DFT results

Crystal; Space group; Case; Theory; Defect formation energy [eV]
orthorhombic As1 Cu1 K2 Se4; Fddd; neutral V_Cu, Cu-rich; DFT-r2SCAN; 0.3
orthorhombic Ag4 Al4 Y3; Immm; neutral V_Al, Al-rich; DFT-r2SCAN; 1.2